{"compound": "gaseous AlMe(SMe)", "system": "name: (methanethiolato)(methyl)aluminium", "method": "binary-encounter-Bethe (BEB) theory on Hartree-Fock orbitals with an ωB97M-V threshold", "remark": "this method missed its lab check", "maximum total electron ionization cross section σ_max [Å²]": 13.3}